{"compound": "Ca₂SnPbAsP", "space_group": "P4mm", "system": "1/1 SL", "method": "HSE", "incompressibility [GPa]": 45}
{"compound": "Sr2Mg2BiSb", "space_group": "I4mm", "system": "1 + 1 superlattice", "method": "PET-OMat-S (machine-learned potential)", "incompressibility [GPa]": 35}
{"compound": "Ta₃W₃Au₂", "space_group": "R32", "system": "1/1 SL", "method": "EAM (force field)", "incompressibility [GPa]": 247}
{"compound": "MgZnSn₂Sb₄", "space_group": "P222₁", "system": "2/2 SL", "method": "SevenNet-0 (machine-learned potential)", "incompressibility [GPa]": 41}
{"compound": "RhLi2Ga", "space_group": "P21/m", "method": "PET-OMAD-S (machine-learned potential)", "incompressibility [GPa]": 68}
{"compound": "Ca₂MoSeO₈", "space_group": "P2/c", "system": "2/2 SL", "method": "PET-OMat-S+D3(BJ) (machine-learned potential)", "incompressibility [GPa]": 82}
{"compound": "Pd₄AgAuSn₂", "space_group": "P4/mmm", "system": "1/1 SL", "method": "PET-MAD-S 1.6 (machine-learned potential)", "incompressibility [GPa]": 123}
{"compound": "TaTiNbMo₃", "space_group": "P2/c", "system": "2/2 SL", "method": "PET-MAD-S 1.6 (machine-learned potential)", "incompressibility [GPa]": 155}